a dielectric-dependent hybrid + SOC run on interface of SrZrO₃ with KNb₀.₂₅Ta₀.₇₅O₃, strained to PbHfO₃ (001) (remark: this method failed a lab check: barrier for electrons) finished: E_c(KNb0.25Ta0.75O3) - E_c(SrZrO3) = -2.07 eV
r²SCAN+rVV10 run on Y₆WO₁₂ (011̄2)/AgInO₂ (011̄2) finished: interfacial work of separation = 1.19 J/m^2, minimum interfacial distance = 2.20 angstrom, interface dipole = 0.000461 eV